Computed values

Calculations on gaseous InC7H16N in the saturated vapor over solid In2(C5H10N)2(Me)4 (C5H10N has SMILES [NH-]C1CCCC1) (molecular crystal, space group P21, hypothetical packing copied from the Al analogue) with r2SCAN+rVV10//rev-vdW-DF2 (remark: the same calculation in rev-vdW-DF2 missed its lab check on differences between like compounds; melting and decomposition are ignored; the real compound may be bridged, and far less volatile) yield a mole fraction (at the temperature where the vapor pressure is 1 Torr) of 3e-07.

Calculations on gaseous Al2(C5H10N)2(Me)4 in the saturated vapor over solid Al2(C5H10N)2(Me)4 (C5H10N has SMILES [NH-]C1CCCC1) (molecular crystal, space group P41212, 4 formula units per primitive cell) with r2SCAN+rVV10//rev-vdW-DF2 (remark: the same calculation in rev-vdW-DF2 missed its lab check on differences between like compounds; melting and decomposition are ignored) yield a mole fraction (at the temperature where the vapor pressure is 1 Torr) of 1.